Simulation summary

the study of a defect (r²SCAN+rVV10, along one configuration coordinate) run on O7 Se1 Te2 (Pmn2₁, no. 31), Cr dopant on a Te site (CrTe) finished: defect's Huang-Rhys factor = 113.4
the study of a defect (r²SCAN+rVV10, along one configuration coordinate) run on Re1 S1 Se1 (P1̄, no. 2), As dopant on a Se site (AsSe) finished: defect's Huang-Rhys factor = 3.8, room-temperature width of the acceptor's emission band = 0.17 eV
the study of a defect (r²SCAN+rVV10, along one configuration coordinate) run on ordered Sb₂Se₁.₅S₁.₅ (Pmc2₁, no. 26), Sn dopant on a Sb site (SnSb) finished: defect's Huang-Rhys factor = 21.4, room-temperature width of the acceptor's emission band = 0.32 eV
the study of a defect (r²SCAN, along one configuration coordinate) run on Cd5OS4 (I-4m2), Si on S's site finished: defect's Huang-Rhys factor = 47.9
the study of a defect (r²SCAN, along one configuration coordinate) run on beta-Ga2Se3 (Cc), As on Se's site finished: defect's Huang-Rhys factor = 24.5, room-temperature width of the acceptor's emission band = 0.37 eV
the study of a defect (r²SCAN+rVV10, along one configuration coordinate) run on C2N2Se (Cmce), As on Se's site finished: defect's Huang-Rhys factor = 4.0, room-temperature width of the acceptor's emission band = 0.344 eV
the study of a defect (r²SCAN, along one configuration coordinate) run on zircon-type ScVO4 (I41/amd), N on O's site finished: defect's Huang-Rhys factor = 11.3, room-temperature width of the acceptor's emission band = 0.625 eV
the study of a defect (r²SCAN, along one configuration coordinate) run on lutetium bismuth oxide LuBi₃O₆ (R3̄, no. 148), Pb dopant on a Bi site (PbBi) finished: defect's Huang-Rhys factor = 18.0, room-temperature width of the acceptor's emission band = 0.587 eV
the study of a defect (r²SCAN+rVV10, along one configuration coordinate) run on Br9 Nb2 S4 Tl5 (Immm, no. 71), Zr dopant on a Nb site (ZrNb) finished: defect's Huang-Rhys factor = 21.9, room-temperature width of the acceptor's emission band = 0.42 eV
the study of a defect (r²SCAN, along one configuration coordinate) run on Nb1 O8 Se2 Y1 (Cmce, no. 64), As dopant on a Se site (AsSe) finished: defect's Huang-Rhys factor = 15.7, room-temperature width of the acceptor's emission band = 0.703 eV
the study of a defect (r²SCAN+rVV10, along one configuration coordinate) run on ordered Sb₂Se₂.₆₂₅S₀.₃₇₅ (P1̄, no. 2), K dopant on a Sb site (KSb) finished: defect's Huang-Rhys factor = 93.7
the study of a defect (r²SCAN, along one configuration coordinate) run on lead titanium oxide Pb₃TiO₅ (P2₁, no. 4), Tl dopant on a Pb site (TlPb) finished: defect's Huang-Rhys factor = 20.4, room-temperature width of the acceptor's emission band = 0.57 eV
the study of a defect (r²SCAN, along one configuration coordinate) run on ordered Zr₀.₇₅Ti₀.₂₅O₂ (I4̄2m, no. 121), Sc dopant on a Zr site (ScZr) finished: defect's Huang-Rhys factor = 35.4, room-temperature width of the acceptor's emission band = 0.784 eV
the study of a defect (r²SCAN+rVV10, along one configuration coordinate) run on F4 Te1 (P2₁2₁2₁, no. 19), Sb dopant on a Te site (SbTe) finished: defect's Huang-Rhys factor = 39.1, room-temperature width of the acceptor's emission band = 0.86 eV
the study of a defect (r²SCAN, along one configuration coordinate) run on Ag2 Cu1 O4 P1 (P1, no. 1), Ni dopant on a Cu site (NiCu) finished: defect's Huang-Rhys factor = 18.8, room-temperature width of the acceptor's emission band = 0.45 eV
the study of a defect (r²SCAN, along one configuration coordinate) run on chalcopyrite ZnGeP2 (I-42d), Si on P's site finished: defect's Huang-Rhys factor = 4.5, room-temperature width of the acceptor's emission band = 0.22 eV